Calculated properties

DFT (r2SCAN) gives hydrogen interstitial (H_i) in a-InGaZnO$_4$ quenched at a rate of 3 K/ps (168-atom sample no. 1, Fermi level at the conduction band minimum, against ½H2) (remark: a learned potential made the glass; not checked against measurements) a minimum formation energy among the sites for charge +1 of -1.20 eV and a formation energy at the most stable site in charge state -1 (hydride only at charge -1) of 0.99 eV.
r2SCAN+rVV10 predicts that a surface O atom (bonded to Si, and to Hf of the adsorbate; 0.3 Å below the adsorbate-free surface's top heavy atom) beside the adsorbed product of the step O-Hf(C5H5)(NMe2)2* + H2S → O-Hf(C5H5)(NMe2)(SH)* + HNMe2 (earlier: HfCp(NMe2)3 binds at O-H and loses NMe2 as HNMe2) on α-cristobalite SiO2(101) with 4.9 single silanols per nm² (coverage 0.61 per nm²) (remark: the product may have lower forms) has an internuclear distance of the oxygen-silicon bond of 1.60 Å and an O–Hf(ads) bond length of 1.95 Å.